Simulation summary

When the elementary reaction SiH2Cl2* → SiH2Cl* + Cl* on the Si-terminated (111) surface of C54-phase TiSi2 at a preadsorbed I coverage of 5.9 nm⁻² (slab cell with a surface area of 1.36 nm²) is calculated with harmonic transition-state theory on rev-vdW-DF2 (remark: this method missed its lab check on clean surfaces' barriers; the surface itself rearranges; the layer has a lower arrangement that the search missed; counts from the reactant's rearranged layer; the saddle is mainly another motion than the bond's breaking), the log10 of the backward rate constant in s⁻¹ (300 °C, per site at unit coverages) is 1.9. We ran HISS on the Mg-Si pair (MgSi–SiC) in 4H-carborundum (space group P63mc, #186) (quasi-cubic (k) C and Si sites, total magnetic moment 2 μ_B for q = +2 and 1 μ_B for q = +1, metastable configuration for q = +1) (remark: one charge is never the lowest (negative U); it has rearranged away from the named sites; this method missed its lab check) and found that its transition level above valence band (+2/+1) is 2.37 eV and its transition level below conduction band (+2/+1) is 1.31 eV. We ran hybrid DFT (HSE06) on a substitutional Fe impurity at the Si site (FeSi) in zinc-blende Si0.5Ge0.5 (an ordered alloy, charge -1, spin 5/2, about Td symmetry, nucleus: Fe with 4 Ge at 2.43 Å, part of the defect and with the most spin) (remark: transition-metal guests' couplings missed their lab check; the ground state is unsure; the orbital term is left out, and may be large) and found that its isotropic ⁵⁷Fe hyperfine coupling a is -6.28 MHz and its axial ⁵⁷Fe hyperfine coupling b (A∥ = a + 2b) is 0.00 MHz. When the gas-phase protolysis Rh(EtCp)(CO)2 + PH3 → Rh(PH2)(CO)2 + EtCpH (EtCpH: 1-ethylcyclopentadiene) is calculated with r2SCAN-D4//ωB97X-D3(BJ) (remark: the same calculation in ωB97M-V missed its lab check on activation energies; the saddle lies below the separated products), the activation enthalpy at 298 K (from separated reactants, singlet path) is 64.5 kJ/mol. When Y on Hf's site next to interstitial H in monoclinic HfO2 (space group P21/c) (net spin 1 μB at charge -1 and 0 μB at charge -2, in a metastable form at charge -1) is calculated with DFT (r2SCAN) (remark: one charge is never the lowest (negative U); the pair isn't bound at some charges; such barriers missed their lab check, and real ones can be far lower), the classical capture barrier from the configuration-coordinate curves (electron capture at charge -1) is 0.05 eV and the Marcus capture barrier (electron capture at charge -1) is 0.08 eV. We ran HSE06 + one-dimensional multiphonon theory on a substitutional N impurity at the O site (NO) in anatase (titanium(IV) oxide) (total spin moment of 0 μB in the +5 charge state and 1 μB in the +4 charge state) (remark: it has rearranged away from the named sites; one charge is never the lowest (negative U); the host also self-traps holes; such values missed their lab check badly, and real capture can be far faster) and found that its direct multiphonon capture cross-section at 300 K (hole capture at charge +4) is 3.6e-20 cm², its direct multiphonon capture cross-section at 150 K (hole capture at charge +4) is 2.2e-21 cm², its direct multiphonon capture cross-section at 450 K (hole capture at charge +4) is 1.7e-19 cm², its direct multiphonon capture coefficient at 300 K (hole capture at charge +4) is 3.5e-13 cm³/s and its activation energy of the capture cross-section near 300 K (hole capture at charge +4) is 0.10 eV. We ran r2SCAN on HSE06 geometries on Li on Ga's site next to interstitial Be in wurtzite GaN (space group P63mc) (charge +1, spin 1/2, about Cs symmetry) and found that its net spin on all the Be atoms is 0.00 electrons, its net spin on all the Ga atoms is -0.02 electrons, its net spin on all the Li atoms is 0.03 electrons and its net spin on all the N atoms is 1.00 electrons. When a Zn atom (bonded to 4 O; 3.46 Å from the defect) at an O vacancy with one H 3.9 Å away (charge -1; as H on metal; the missing O was bonded to 2 Ga and 1 Zn; the metals nearest to the vacant site are Zn at 1.2 Å, Ga at 1.8 Å, Ga at 2.2 Å, Zn at 3.1 Å and Zn at 3.6 Å) in amorphous indium gallium zinc oxide with an atomic ratio of In:Ga:Zn = 1:3:2 is calculated with DFT (r2SCAN) (remark: not checked against measurements; a learned potential made the glass; metals trap two of the electrons, and in HSE06 such forms are almost never as stable as charge +1; includes a lasting rearrangement of the glass; without the cell's charged background, about 0.2 eV higher per unit of positive charge; with the core hole its sign may differ), the initial-state Zn 1s binding-energy shift (relative to its element's mean in the defect-free film) is -0.02 eV and the initial-state Zn 1s binding-energy shift (relative to the same atom without the defect) is 0.02 eV. When the Y-N pair (Y(Al)–N(i)) in w-aluminium nitride (charge +1, spin 1, about C1 symmetry, nucleus: Al with 4 N at 1.84 to 1.88 Å, 2.75 Å from the atom with the most spin) is calculated with hybrid DFT (HSE06), the quadrupole coupling eQVzz/h of ²⁷Al is 13.4 MHz, the field-gradient asymmetry η is 0.27, the net spin on the atom (in its Voronoi cell) is 0.041 electrons, the net s spin on the atom (in its PAW sphere) is 0.007 electrons, the net p spin on the atom (in its PAW sphere) is 0.020 electrons and the net d spin on the atom (in its PAW sphere) is 0.012 electrons. We ran a collision-limit estimate on CCSD(T)//PBE0-D3(BJ) with Lindemann falloff on the gas-phase reaction RuH2(PF3)4 → Ru(PF3)4 + H2 (remark: not checked against measurements) and found that its log10 of an upper bound on the rate constant in s⁻¹ (300 °C, in 100 Pa of N2) is 1.9. We ran r2SCAN+rVV10 on layered hexagonal GaN doped with 25 cat% Nd, held flat (zero pressure, one Ga36Nd12N48 SQS) and found that its volume per cation site is 26.55 Å³ and its c/a ratio is 1.436. We ran DFT (r2SCAN) on an In atom (bonded to 5 O; 3.80 Å from the defect) at an O vacancy with one H 4.2 Å away (charge -1; as H on metal; the missing O was bonded to 1 In and 3 Zn; the metals nearest to the vacant site are Ga at 1.5 Å, In at 1.8 Å, Zn at 2.5 Å, Zn at 2.6 Å and Zn at 3.3 Å) in amorphous In-Ga-Zn oxide (In:Ga:Zn = 1:1:4) (remark: not checked against measurements; a learned potential made the glass; metals trap two of the electrons, and in HSE06 such forms are almost never as stable as charge +1; without the cell's charged background, about 0.2 eV higher per unit of positive charge; with the core hole its sign may differ) and found that its initial-state In 1s binding-energy shift (relative to its element's mean in the defect-free film) is -0.29 eV and its initial-state In 1s binding-energy shift (relative to the same atom without the defect) is -0.14 eV.